{"formula": "NpZn2", "sg": "P6/mmm", "xc": "DFT (PBE)", "theoretical density [g/cm^3]": 11.07, "decomposition energy (negative if stable) [meV atom⁻¹]": 16, "cohesive energy [eV atom⁻¹]": 2.50, "DOS at E_F [per eV per atom]": 1.21}
{"formula": "MgTlY", "sg": "F-43m", "xc": "DFT (r2SCAN)", "ΔE_f [eV atom⁻¹]": -0.32}
{"formula": "Rh3Ti2Zr3", "sg": "P63/mcm", "xc": "DFT (r2SCAN)", "volume [Å³/atom]": 17.8}
{"formula": "Zr6FeAl2", "sg": "P-62m", "xc": "DFT (PBEsol)", "theoretical density [g/cm^3]": 6.22, "DOS at E_F [per eV per atom]": 1.21}
{"formula": "rhenium pentafluoride", "sg": "I4/m", "xc": "DFT (r2SCAN)", "largest local moment [μB]": 0.84, "magnetisation μ_0M [T]": 0.00, "energy change from FM to the most stable non-FM ordering [meV per magnetic atom]": -67}
{"formula": "NiPd2", "sg": "I4/mcm", "xc": "DFT (PBE)", "net magnetization [μB per atom]": 0.44}
{"formula": "Cl5RbSn2", "sg": "I4/mcm", "xc": "hybrid DFT (HSE06)", "calculated direct band gap [eV]": 3.88}
{"formula": "BrCaHSe", "sg": "P63mc", "xc": "r2SCAN+rVV10", "net magnetization [μB per atom]": 0.00}